Computed values

[r2SCAN with HSE06 band edges] ZrVSi on 6H-SiC(0001) (remark: this method failed its lab check): n-type Schottky barrier = 1.40 eV, p-type Schottky barrier = 1.51 eV
[r2SCAN with HSE06 band edges] Re/CdS (000-1) metal-semiconductor junction (remark: this method failed a lab check: a barrier's change between two contacts on one III–V crystal; this method failed a lab check: a barrier's change between two nitrides or other such compounds on Si or Ge): n-type Schottky barrier = 1.01 eV, p-type Schottky barrier = 1.16 eV
[r2SCAN+rVV10 with HSE06 band edges] YSb (100) on top of B2O3 (01-11) (remark: this method failed a lab check: a barrier's change between two metals on one substrate): n-type Schottky barrier = 2.69 eV, p-type Schottky barrier = 5.82 eV
[r2SCAN with HSE06 band edges] Y on AlAs(110) (remark: this method failed a lab check: a barrier's change between two contacts on one III–V crystal; this method failed a lab check: a barrier's change between two nitrides or other such compounds on Si or Ge): n-type Schottky barrier = 0.46 eV, p-type Schottky barrier = 1.54 eV